First-principles data

- Sr2CoHfO6 (P4/mmm): r2SCAN+U Bader partial charge averaged over Sr sites 1.64 e, Bader partial charge averaged over Co sites 1.77 e, Bader partial charge averaged over Hf sites 2.68 e, Bader partial charge averaged over O sites -1.29 e
- CoCr3N (No. 63): r2SCAN Bader partial charge averaged over Cr sites 0.80 e, Bader partial charge averaged over Co sites -0.80 e, Bader partial charge averaged over N sites -1.61 e